DFT results

At the TASK on r2SCAN+rVV10 geometries level, a ferroelectric o-phase (Pca21) Hf0.5Zr0.5O2 (001) layer between two grounded Zr (0001) contacts (ordered alloy, 8 cation layers thick, Zr (hcp) strained to the film's in-plane lattice, single-domain state, abrupt interfaces, polarization zero at cubic fluorite) (remark: the same calculation in r2SCAN+rVV10 missed its lab check; the electrode is strained by up to 6.6%; an electrode reconstructed; includes any change in the interface's bonding) shows a switching-induced shift of the electron injection barrier (P away from minus toward the electrode) of -0.42 eV.
According to RPBE + defect scattering theory, Au on W's site in W (Im-3m) has a Δρ0/c in the dilute limit of 9.77 μΩ cm per at.%.
At the rev-vdW-DF2 level, gaseous Zr(thd)3(NO3) (from the crystal with space group P-1, 2 formula units per primitive cell, hypothetical packing copied from the Hf analogue, an ordered model of a disordered crystal) shows a permanent electric dipole moment (μ) of 5.11 D and a d_avg(Zr–O) of 2.202 Å.
At the PBE0-D3(BJ)//ωB97X-D3(BJ) level, gaseous Mo(O)H2⁻ (doublet, anion of: dihydridooxomolybdenum) (remark: a ground state's spin is unsure) shows a quartet–doublet electronic energy gap (EQ − ED) of -0.13 eV.
At the ωB97M(2)//PBE0-D3(BJ) level, the gas-phase reaction Cr(CO)3 → Cr(CO)2 + CO (remark: this method missed its lab check; a ground state's spin is unsure) shows a bond dissociation energy at 298 K (as an enthalpy) of 144.4 kJ mol⁻¹.
At the r2SCAN ΔSCF on r2SCAN+rVV10 geometries level, a Zr atom (in Cl3H2HfO3Zr; bonded to 3 O, and to 2 O of the surface) of the adsorbed product of the step Zr-O-H* + HfCl4 → Zr-O-HfCl3* + HCl (earlier: ZrCl4 binds at O-H and loses Cl as HCl, then H2O replaces the grafted group's Cl with OH, releasing HCl (three times)) on hydroxylated α-cristobalite SiO2(101) (single silanols, 4.9 OH/nm²) (coverage 0.61 × 10¹⁴ cm⁻²) (remark: its lab check passed, but had no case like this; its calibration, in a metal, may not carry over; the product may have lower forms; less sure for a transition metal in a compound) shows a Zr 3d5/2 core-electron binding energy (CEBE) from the adsorbate-free substrate's vacuum level on a scale anchored to one measured line of 188.49 eV.
According to RPBE on r2SCAN geometries, Mg substituting for Ni (MgNi) in cubic NiAl (Pm-3m) (Δμi ≤ 0 and vacancy E_f ≥ 0 as the only bounds on the rich limits, no limits from other compounds) (remark: not checked against measurements) has a Mg impurity formation energy in the Ni-rich limit, referenced to bulk Mg of 2.00 eV and a Mg impurity formation energy in the Al-rich limit, referenced to bulk Mg of 0.96 eV.
At the DFT (r2SCAN) level, Sn substituting for Hf complexed with an O vacancy defect (SnHf–VO) in m-HfO2 (on O bonded to 3 Hf at 2.08 Å on average, magnetization 0 μB per cell at charge 0 and 1 μB per cell at charge -1) (remark: such values missed their lab check) shows a Franck–Condon shift dFC in charge state 0, from the geometry of charge state -1 of 0.88 eV, a Huang–Rhys factor in charge state 0, starting from the geometry of charge state -1 of 27, an effective phonon frequency ħΩ for charge state 0 in the 0/-1 configuration coordinate diagram of 26 meV and an effective phonon frequency ħΩ for charge state -1 in the 0/-1 configuration coordinate diagram of 24 meV.
According to ωB97X-D3(BJ), the gas-phase reaction between SiH2(CH3)2 and SiH2 yielding the insertion product CH3SiH(CH3)SiH3 has a singlet TS entropy with respect to the isolated reactants (step 2 of 2, 298 K, 1 bar) of -150.3 J/(mol K) and a ZPE correction to the TS enthalpy relative to the isolated reactants (singlet surface, step 2 of 2) of 8.7 kJ mol⁻¹.
At the B3LYP-D4/C-PCM level, the Ge–Si bond-breaking reaction of water with Ge(SiH3)(OH)2-SiH3 (a cluster mimicking SiGe) promoted by aqueous ethane-1,2-diamine (3 additional explicit water molecules, 1 M etchant, associative mechanism) (remark: this method missed its lab check; ωB97M-V's barriers for Ge and SiGe are far above those from measured etch rates) shows an increase in Gibbs energy at 25 °C across the pair of points setting the barrier in ωB97M-V of 103.2 kJ mol⁻¹.
According to r2SCAN+rVV10 on rescaled rev-vdW-DF2 geometries, substitutional F at the Ti site 4.7 Å below the Si-terminated C54-TiSi2(111) surface (unit cell with a < b < c, F leaves the site during geometry optimization) (remark: the same calculation in rev-vdW-DF2 missed its lab check on pure metals; the clean surface is partly reconstructed) has a F_Ti defect formation energy with chemical potentials fixed by gas-phase HF minus ½ H2 for F and the elemental solid for Ti of 4.56 eV.
According to RPBE//r2SCAN+rVV10, the etch step Cl(g) → Cl (on its neighbour Si), with none of the surface's bonds parted (the first reaction of Cl• near the Si-Si back bond of (*Si)2SiCl2; once the site has reacted with 1 HCl) on dimer-reconstructed Si(100)-(2×1) surface with each dimer atom capped by one H (cell area 1.18 nm²) (remark: r2SCAN+rVV10 missed its lab check on barriers; a barrierless path may exist; a structure isn't fully relaxed; another bond may react more easily; its electronic state is in doubt; semilocal DFT tends to lower or remove radicals' barriers; the etchant has already bound at the start; the saddle covers only part of the step; the saddle may be that of another motion) has an Eb,rev of 0.10 eV.